We ran scalar-relativistic LDA on an isolated neutral V–Ta atom pair (lowest electronic state found, unrestricted calculation) (remark: unlike r2SCAN's) and found that its net number of unpaired spins at a separation of 0.35 Å is 0.00, its net number of unpaired spins at a separation of 1.8 Å is 2 and its net number of unpaired spins at a separation of 2 Å is 2.

We ran scalar-relativistic r²SCAN on an isolated neutral Mn–Y atom pair (lowest electronic state found, unrestricted calculation) and found that its net number of unpaired spins at a separation of 0.25 Å is 2, its net number of unpaired spins at a separation of 0.3 Å is 4, its net number of unpaired spins at a separation of 0.35 Å is 4, its net number of unpaired spins at a separation of 0.4 Å is 4, its net number of unpaired spins at a separation of 0.5 Å is 2 and its net number of unpaired spins at a separation of 0.6 Å is 0.00.

We ran scalar-relativistic r²SCAN on an isolated neutral Ni–Sr atom pair (lowest electronic state found, unrestricted calculation) and found that its net number of unpaired spins at a separation of 1.2 Å is 0.00, its net number of unpaired spins at a separation of 1.3 Å is 0.00, its net number of unpaired spins at a separation of 1.4 Å is 0.00, its net number of unpaired spins at a separation of 1.5 Å is 0.00, its net number of unpaired spins at a separation of 1.6 Å is 0.00 and its net number of unpaired spins at a separation of 1.8 Å is 0.00.

We ran scalar-relativistic LDA on an isolated neutral Al–Bi atom pair (lowest electronic state found, unrestricted calculation) (remark: unlike r2SCAN's) and found that its net number of unpaired spins at a separation of 0.25 Å is 0.00, its net number of unpaired spins at a separation of 0.3 Å is 0.00, its net number of unpaired spins at a separation of 0.4 Å is 0.00, its net number of unpaired spins at a separation of 0.5 Å is 0.00 and its net number of unpaired spins at a separation of 2.2 Å is 0.00.

When an isolated neutral Nb–Hf atom pair (lowest electronic state found, unrestricted calculation) is calculated with scalar-relativistic ωB97M-V (remark: unlike r2SCAN's), the net number of unpaired spins at a separation of 0.35 Å is 3, the net number of unpaired spins at a separation of 1.8 Å is 3 and the net number of unpaired spins at a separation of 2.2 Å is 1.

We ran scalar-relativistic CCSD(T) on an isolated neutral Zr–Ag atom pair (lowest electronic state found, unrestricted calculation) (remark: unlike r2SCAN's) and found that its net number of unpaired spins at a separation of 0.4 Å is 1, its net number of unpaired spins at a separation of 0.45 Å is 3, its net number of unpaired spins at a separation of 0.5 Å is 5 and its net number of unpaired spins at a separation of 0.6 Å is 3.

When an isolated pair of neutral Co and As atoms (lowest electronic state found, spin-unrestricted) is calculated with scalar-relativistic Hartree-Fock (remark: unlike r2SCAN's), the net number of unpaired spins at a separation of 1 Å is 4, the net number of unpaired spins at a separation of 1.1 Å is 4, the net number of unpaired spins at a separation of 1.2 Å is 4, the net number of unpaired spins at a separation of 1.3 Å is 4, the net number of unpaired spins at a separation of 1.4 Å is 4 and the net number of unpaired spins at a separation of 1.5 Å is 4.

We ran scalar-relativistic MP2 on an isolated pair of neutral Fe and Tl atoms (lowest electronic state found, spin-unrestricted) (remark: unlike r2SCAN's) and found that its net number of unpaired spins at a separation of 1.3 Å is 5 and its net number of unpaired spins at a separation of 2 Å is 5.

When an isolated pair of neutral Co and Rb atoms (lowest electronic state found, spin-unrestricted) is calculated with scalar-relativistic r²SCAN, the net number of unpaired spins at a separation of 0.25 Å is 2, the net number of unpaired spins at a separation of 0.3 Å is 2, the net number of unpaired spins at a separation of 0.35 Å is 0.00, the net number of unpaired spins at a separation of 0.4 Å is 4, the net number of unpaired spins at a separation of 0.45 Å is 4 and the net number of unpaired spins at a separation of 0.5 Å is 2.

When an isolated neutral F–K atom pair (lowest electronic state found, unrestricted calculation) is calculated with scalar-relativistic CCSD(T) (remark: unlike r2SCAN's), the net number of unpaired spins at a separation of 0.125 Å is 2, the net number of unpaired spins at a separation of 0.15 Å is 2, the net number of unpaired spins at a separation of 0.2 Å is 2, the net number of unpaired spins at a separation of 0.25 Å is 2, the net number of unpaired spins at a separation of 0.3 Å is 2 and the net number of unpaired spins at a separation of 0.35 Å is 2.

We ran scalar-relativistic r²SCAN on an isolated neutral O–Nb atom pair (lowest electronic state found, unrestricted calculation) and found that its net number of unpaired spins at a separation of 1 Å is 3, its net number of unpaired spins at a separation of 1.1 Å is 3, its net number of unpaired spins at a separation of 1.2 Å is 3, its net number of unpaired spins at a separation of 1.3 Å is 3 and its net number of unpaired spins at a separation of 1.4 Å is 3.

When an isolated neutral V–As atom pair (lowest electronic state found, unrestricted calculation) is calculated with scalar-relativistic LDA (remark: unlike r2SCAN's), the net number of unpaired spins at a separation of 1 Å is 0.00, the net number of unpaired spins at a separation of 1.1 Å is 2 and the net number of unpaired spins at a separation of 1.5 Å is 2.

We ran scalar-relativistic PBE0 on an isolated pair of neutral K and Y atoms (lowest electronic state found, spin-unrestricted) (remark: unlike r2SCAN's) and found that its net number of unpaired spins at a separation of 1 Å is 4, its net number of unpaired spins at a separation of 1.2 Å is 2 and its net number of unpaired spins at a separation of 1.3 Å is 2.

We ran scalar-relativistic ωB97M-V on an isolated pair of neutral In and Ta atoms (lowest electronic state found, spin-unrestricted) (remark: unlike r2SCAN's) and found that its net number of unpaired spins at a separation of 0.45 Å is 0.00, its net number of unpaired spins at a separation of 0.5 Å is 0.00, its net number of unpaired spins at a separation of 1 Å is 2, its net number of unpaired spins at a separation of 1.6 Å is 2, its net number of unpaired spins at a separation of 1.8 Å is 0.00 and its net number of unpaired spins at a separation of 2 Å is 0.00.

When an isolated neutral Rb–Os atom pair (lowest electronic state found, unrestricted calculation) is calculated with scalar-relativistic Hartree-Fock (remark: unlike r2SCAN's), the net number of unpaired spins at a separation of 2 Å is 3.

When an isolated neutral P–Ni atom pair (lowest electronic state found, unrestricted calculation) is calculated with scalar-relativistic r²SCAN, the net number of unpaired spins at a separation of 0.2 Å is 1, the net number of unpaired spins at a separation of 0.25 Å is 1, the net number of unpaired spins at a separation of 0.3 Å is 1, the net number of unpaired spins at a separation of 0.4 Å is 1, the net number of unpaired spins at a separation of 0.45 Å is 1 and the net number of unpaired spins at a separation of 0.5 Å is 1.

We ran scalar-relativistic LDA on an isolated neutral N–Sc atom pair (lowest electronic state found, unrestricted calculation) (remark: unlike r2SCAN's) and found that its net number of unpaired spins at a separation of 0.125 Å is 2, its net number of unpaired spins at a separation of 0.15 Å is 2, its net number of unpaired spins at a separation of 0.2 Å is 2, its net number of unpaired spins at a separation of 0.25 Å is 2, its net number of unpaired spins at a separation of 0.3 Å is 2 and its net number of unpaired spins at a separation of 0.35 Å is 2.

We ran scalar-relativistic r²SCAN on an isolated neutral Li–Te atom pair (lowest electronic state found, unrestricted calculation) and found that its net number of unpaired spins at a separation of 0.8 Å is 1, its net number of unpaired spins at a separation of 0.9 Å is 1, its net number of unpaired spins at a separation of 1 Å is 1, its net number of unpaired spins at a separation of 1.1 Å is 1, its net number of unpaired spins at a separation of 1.2 Å is 1 and its net number of unpaired spins at a separation of 1.3 Å is 1.

We ran scalar-relativistic CCSD(T) on an isolated neutral Ca–Y atom pair (lowest electronic state found, unrestricted calculation) (remark: unlike r2SCAN's) and found that its net number of unpaired spins at a separation of 0.7 Å is 1, its net number of unpaired spins at a separation of 0.8 Å is 1, its net number of unpaired spins at a separation of 2 Å is 1, its net number of unpaired spins at a separation of 2.6 Å is 3 and its net number of unpaired spins at a separation of 2.8 Å is 3.

When an isolated neutral Cr–Ta atom pair (lowest electronic state found, unrestricted calculation) is calculated with scalar-relativistic LDA (remark: unlike r2SCAN's), the net number of unpaired spins at a separation of 0.4 Å is 1.

We ran scalar-relativistic r²SCAN on an isolated neutral Sc–Rb atom pair (lowest electronic state found, unrestricted calculation) and found that its net number of unpaired spins at a separation of 0.25 Å is 2, its net number of unpaired spins at a separation of 0.3 Å is 2, its net number of unpaired spins at a separation of 0.35 Å is 2, its net number of unpaired spins at a separation of 0.4 Å is 0.00, its net number of unpaired spins at a separation of 0.45 Å is 0.00 and its net number of unpaired spins at a separation of 0.5 Å is 0.00.

We ran scalar-relativistic r²SCAN on an isolated neutral Ag–Pb atom pair (lowest electronic state found, unrestricted calculation) and found that its net number of unpaired spins at a separation of 1 Å is 1, its net number of unpaired spins at a separation of 1.1 Å is 1, its net number of unpaired spins at a separation of 1.2 Å is 1, its net number of unpaired spins at a separation of 1.3 Å is 3, its net number of unpaired spins at a separation of 1.4 Å is 3 and its net number of unpaired spins at a separation of 1.5 Å is 3.

We ran scalar-relativistic r²SCAN on an isolated pair of neutral Ca and Ge atoms (lowest electronic state found, spin-unrestricted) and found that its net number of unpaired spins at a separation of 0.2 Å is 2, its net number of unpaired spins at a separation of 0.3 Å is 2, its net number of unpaired spins at a separation of 0.35 Å is 2, its net number of unpaired spins at a separation of 0.4 Å is 2, its net number of unpaired spins at a separation of 0.45 Å is 4 and its net number of unpaired spins at a separation of 0.5 Å is 4.

When an isolated neutral Ca–Nb atom pair (lowest electronic state found, unrestricted calculation) is calculated with scalar-relativistic r²SCAN (remark: spin-contaminated, so the true ground state's may differ), the net number of unpaired spins at a separation of 2.2 Å is 5 and the net number of unpaired spins at a separation of 2.4 Å is 5.